Calculated properties

gaseous Rh(OH)2, name: dihydroxorhodium | G0W0@ωB97X-D3(BJ)//ωB97X-D3(BJ) (remark: not checked against measurements) | vertical ionization energy from occupied level 13 (counted from the HOMO, degenerate levels as one): 15.8 eV | vertical ionization energy from occupied level 14 (counted from the HOMO, degenerate levels as one): 16.3 eV | vertical ionization energy from occupied level 15 (counted from the HOMO, degenerate levels as one): 17.2 eV | vertical ionization energy from occupied level 16 (counted from the HOMO, degenerate levels as one): 17.7 eV | vertical ionization energy from occupied level 17 (counted from the HOMO, degenerate levels as one): 29.8 eV | vertical ionization energy from occupied level 18 (counted from the HOMO, degenerate levels as one): 30.5 eV